Calculated properties

Formula  Space group  Theory  Remark  Result
LaCo₂Zn intermetallic  P6₃/mmc  PBE  -  lattice constant a 5.198 Å; lattice constant c 16.95 Å
Co₃Al₄ intermetallic  Cm  r²SCAN  doubtful: it includes the strain energy of another functional's geometry  formation energy -0.3 eV per atom